According to DFT-r2SCAN, AuRhO₂ in R3̄m, no. 166 has a theoretical density of 10.84 g/cm³, an energy above the lowest-energy combination of other phases of 61 meV atom⁻¹ and a cohesive energy (E_coh) of 4.27 eV/atom.

At the r2SCAN+rVV10 level, CaPdO₂ in P4/mmm, no. 123 shows a theoretical density of 5.93 g/cm³, an energy above the lowest-energy combination of other phases of 168 meV atom⁻¹, a cohesive energy (E_coh) of 4.94 eV/atom and a Fermi-level density of states of 0.40 per eV per atom.

According to r2SCAN+rVV10, SrCuAsH in P4/nmm, no. 129 has a theoretical density of 5.44 g/cm³, an energy above the lowest-energy combination of other phases of 60 meV atom⁻¹, a cohesive energy (E_coh) of 3.52 eV/atom and a Fermi-level density of states of 0.44 per eV per atom.

At the DFT-r2SCAN level, MgSc3S4 in Pm-3m shows a theoretical density of 3.37 g/cm³, an energy above the lowest-energy combination of other phases of 67 meV atom⁻¹, a cohesive energy (E_coh) of 5.15 eV/atom and a Fermi-level density of states of 0.44 per eV per atom.

According to DFT-r2SCAN, Ti₃Mo₄C₇ in R3m, no. 160 has a theoretical density of 7.14 g/cm³, an energy above the lowest-energy combination of other phases of 16 meV atom⁻¹, a cohesive energy (E_coh) of 6.97 eV/atom and a Fermi-level density of states of 0.13 per eV per atom.

According to DFT-r2SCAN, Sc6WO12 in R-3 has a theoretical density of 4.95 g/cm³, an energy above the lowest-energy combination of other phases of 74 meV atom⁻¹ and a cohesive energy (E_coh) of 6.96 eV/atom.

At the DFT-r2SCAN level, TiBeSi in P6̄m2, no. 187 shows a theoretical density of 3.73 g/cm³, an energy above the lowest-energy combination of other phases of 43 meV atom⁻¹, a cohesive energy (E_coh) of 4.93 eV/atom and a Fermi-level density of states of 0.21 per eV per atom.

At the DFT-r2SCAN level, YIn₂Ga₃O₉ in P6₃cm, no. 185 shows a theoretical density of 6.35 g/cm³, an energy above the lowest-energy combination of other phases of 38 meV atom⁻¹ and a cohesive energy (E_coh) of 5.16 eV/atom.

According to DFT-r2SCAN, VRu₂Rh₈Ir in P4/mmm, no. 123 has a theoretical density of 12.87 g/cm³, an energy above the lowest-energy combination of other phases of 3 meV atom⁻¹, a cohesive energy (E_coh) of 5.82 eV/atom and a Fermi-level density of states of 0.90 per eV per atom.

According to DFT-r2SCAN, Ti₃Nb₂C₃N₂ in R3m, no. 160 has a theoretical density of 6.34 g/cm³, an energy above the lowest-energy combination of other phases of 6 meV atom⁻¹, a cohesive energy (E_coh) of 7.18 eV/atom and a Fermi-level density of states of 0.13 per eV per atom.

According to DFT-r2SCAN, CaYTe₂ in P4/nmm, no. 129 has a theoretical density of 5.22 g/cm³, an energy above the lowest-energy combination of other phases of 22 meV atom⁻¹, a cohesive energy (E_coh) of 4.40 eV/atom and a Fermi-level density of states of 0.31 per eV per atom.

At the r2SCAN+rVV10 level, Cu2InSbS4 in Cmc21 shows a theoretical density of 4.78 g/cm³, an energy above the lowest-energy combination of other phases of 35 meV atom⁻¹ and a cohesive energy (E_coh) of 3.70 eV/atom.

At the r2SCAN+rVV10 level, Tb₇HfS₁₂ in Pnnm, no. 58 shows a theoretical density of 6.55 g/cm³, an energy above the lowest-energy combination of other phases of 18 meV atom⁻¹ and a Fermi-level density of states of 0.10 per eV per atom.

According to DFT-r2SCAN, Zn₂In₂RhVO₉ in Cmcm, no. 63 has a theoretical density of 6.39 g/cm³, an energy above the lowest-energy combination of other phases of 17 meV atom⁻¹ and a cohesive energy (E_coh) of 4.69 eV/atom.

At the r2SCAN+rVV10 level, AlZr₄S₈ in F4̄3m, no. 216 shows a theoretical density of 3.89 g/cm³, an energy above the lowest-energy combination of other phases of 48 meV atom⁻¹, a cohesive energy (E_coh) of 5.72 eV/atom and a Fermi-level density of states of 0.45 per eV per atom.

At the rev-vdW-DF2 level, RhSBr in Pmmn, no. 59 shows a theoretical density of 5.41 g/cm³ and a Fermi-level density of states of 0.076 per eV per atom.